Calculated properties

HSE06 on r2SCAN+rVV10 geometries predicts that HfO₂:Al,Nb (6.25 and 6.25 cat%, respectively) in the monoclinic P21/c phase (clamped to the polar phase's (001) plane at +2% biaxial strain, in its own lowest orientation, one quasi-random Hf28Al2Nb2O64 cell) (remark: not checked against measurements) has a computed band gap (counting any defect levels) of 4.57 eV.

rev-vdW-DF2 predicts that AlHF adsorbed on Pt(111) (remark: this method missed its lab check; some starts fell apart, so it may be short-lived) has an E_f relative to Al(s) and HF(g) of -2.68 eV.

rev-vdW-DF2 predicts that the reaction Ni(tmeda)Cl2* → Ni(CH3N(CH2)CH2CH2N(CH3)CH3)Cl2* + H* on Ni/Si-terminated NiSi(111) precovered with 2.6 N(CH3)2 per nm² (1.54 nm² cell, tmeda: tetramethylethylenediamine) (remark: this method missed its lab check on clean surfaces' barriers; an adsorbed state may be short-lived; the barrier may be too low, as DFT didn't follow the whole path) has an activation energy from the adsorbed reactant of 1.20 eV.

HSE06 gives the V_La–Hf_La complex in hexagonal lanthanum oxide (P-3m1) (in its lowest form at each charge) (remark: the supercell may bias an open shell's anisotropy; not checked against measurements) a ΔEf (q = -3, EF = E_VBM) at a hydrostatic volume change ΔV/V0 = -1.5% of 51 meV, a ΔEf (q = -3, EF = E_VBM) at a hydrostatic volume change ΔV/V0 = +1.5% of -93 meV, a ΔE_form (-2% biaxial strain, (001) plane, q = -3, EF at VBM) of 13 meV, a ΔE_form (+2% biaxial strain, (001) plane, q = -3, EF at VBM) of -571 meV, a ΔE_form (-1% strain, uniaxial stress ∥ [100], q = -3, EF at VBM, most stable orientation) of -104 meV and a ΔE_form (+1% strain, uniaxial stress ∥ [100], q = -3, EF at VBM, most stable orientation) of -102 meV.

r2SCAN ΔSCF predicts that the Liᵢ–Cd_Ga complex in alpha-gallium nitride (charge 0, atom: N with 3 Ga at 1.93 to 1.95 Å, 1 Li at 1.95 Å and 1 Cd at 2.25 Å, 1.9 Å from the defect) (remark: such values missed their lab check) has a ΔBE(N 1s) vs. defect-free bulk of -0.36 eV, an initial-state contribution to the N 1s core-level shift relative to the perfect crystal of -0.31 eV and a core-hole screening component of the nitrogen 1s XPS chemical shift vs. the defect-free crystal of -0.05 eV.

DD-PBE0 on HSE06 geometries gives the N_O–Ga_Al complex in α-alumina (charge 0, spin 1/2, about C1 symmetry, nucleus: Al with 5 O at 1.84 to 2.02 Å and 1 N at 2.01 Å, 2.01 Å from the atom with the most spin) (remark: the isotropic part lacks core polarization) a ²⁷Al Fermi contact coupling A_iso of 5.50 MHz and a b(²⁷Al) = (A∥ − A_iso)/2 of 4.05 MHz.

r2SCAN predicts that an O atom (bonded to 1 In and 2 Ga; 1.66 Å from the defect) at an O vacancy with one H 5.5 Å away (charge +1; as H on metal; the missing O was bonded to 1 In and 2 Ga; the metals nearest to the vacant site are Ga at 1.8 Å, Ga at 2.1 Å, In at 2.3 Å, Ga at 2.8 Å and Ga at 3.3 Å) in amorphous phase of In-Ga-Zn-O with 2:3:1 cation stoichiometry (remark: such values missed their lab check; a learned potential made the glass) has a ¹⁷O quadrupolar coupling constant C_Q of 5.65 MHz and a quadrupolar asymmetry of 0.37.

B3LYP-D4/C-PCM gives the intermediate in the aqueous cleavage of the Si-O bond of Si(OH)₃-OSi(OH)₂F (a cluster model of SiO₂) by water (helped by H₃PO₄) (3 further explicit waters, etchant at 1 mol/L, associative path; at this point: adduct) a Si-O bond distance (bond to the leaving group) of 1.657 Å.

ωB97X-D3(BJ) gives the gas-phase abstraction W((CH3)3CN)2(N(CH3)2)2 + CH3 → W(CH3C(CH2)(CH3)N)((CH3)3CN)(N(CH3)2)2 + CH4 an entropy change from separated reactants to the transition state on the doublet potential energy surface at 298 K and 1 bar of -142.1 J/(mol K) and a ZPE(TS) − ΣZPE(isolated reactants) for the doublet path of -2.7 kJ mol⁻¹.

r2SCAN gives an O atom (bonded to 1 Ga and 2 Zn; 3.87 Å from the defect) at an O vacancy holding two H (charge +2; as one H on metal and a hydroxyl; the missing O was bonded to 2 Ga and 1 Zn; nearest metals Ga at 1.8 Å, Zn at 2.2 Å, Ga at 2.9 Å, Zn at 3.1 Å and Ga at 3.2 Å) in amorphous Ga-Zn oxide (Ga:Zn = 1:1) (remark: not checked against measurements; a learned potential made the glass; without the cell's charged background, about 0.2 eV higher per unit of positive charge; with the core hole its sign may differ) a ΔEB(O 1s, initial state) with respect to the pristine-film O average of -0.50 eV and an initial-state ΔBE(O 1s) vs. the same atom without the defect of 0.04 eV.

r2SCAN with semicore states predicts that a Zn atom (bonded to 4 O at 1.91 to 2.02 Å) in amorphous Ga-Zn-O with Ga:Zn = 2:1 (defect-free, quenched sample 6) (remark: such values missed their lab check; a learned potential made the glass) has a C_Q(⁶⁷Zn) of -15.8 MHz.

RPBE on rescaled rev-vdW-DF2 geometries gives a substitutional H atom in the top layer of W(100) (H sits at the side of the vacancy, whose formation is included) (remark: the same calculation in rev-vdW-DF2 missed its lab check on pure metals; metastable, as the impurity lies lower away from the site) a substitutional formation energy of H on the W site relative to ½ H₂(g) and bulk W of -0.03 eV and an E_segr from a like site at 4.6 Å depth to this site (negative if exothermic) of -3.42 eV.

r2SCAN+rVV10//rev-vdW-DF2 gives the reaction MoO2Br2* → MoO2Br* + Br* on Mo/Si-terminated tetragonal MoSi2(110) (remark: this method puts whole depositions too far uphill) a reaction energy at infinite separation of the adsorbed species of 0.15 eV.

binary-encounter-Bethe (BEB) theory on G0W0 levels//ωB97X-D3(BJ) predicts that gaseous CrO2(OH)2 (name: dihydroxodioxochromium) (remark: not checked against measurements) has an electron-impact TICS at 12 eV of 0.00216 Å², an electron-impact TICS at 15 eV of 0.625 Å², an electron-impact TICS at 20 eV of 2.57 Å², an electron-impact TICS at 30 eV of 5.61 Å², an electron-impact TICS at 50 eV of 8.71 Å² and an electron-impact TICS at 70 eV of 9.85 Å².

HISS predicts that interstitial O near the a-HfO₂/a-InGa₃Zn₂O₈ interface (1.0 Å into the amorphous InGa3Zn2O8 from interface 2, bonded to 1 Hf + 1 In + 2 O at charge +2, bonded to 2 Hf + 1 In at charge -2) (remark: one site in one model; the same calculation in HSE06 missed its lab check) has an E(+1/0) − EV, with EV of amorphous InGa₃Zn₂O₈ of 1.42 eV.

r2SCAN gives Cu replacing Co at the coincident-site interface formed by Si-terminated CoSi₂(111) and Si-terminated 3C-SiC(111) (one solute atom per 1.10 nm², matched at 9:13 surface cells, rotated by 13.9°, SiC strained by 1.5% and 1.5%) (remark: not checked against measurements; an idealized interface, with no sites tried inside the SiC) an E_seg at the most stable segregation site, relative to a substitutional site in bulk CoSi₂ (negative if bound) of -0.28 eV.